DFT results

Sn2ZrPtTe2S2Se4, two-dimensional crystal / DFT (PBEsol) / enthalpy of mixing from the two-dimensional end members SnPtTeSSe2 and SnZrTeSSe2 of the same structure type: 27.77 meV/atom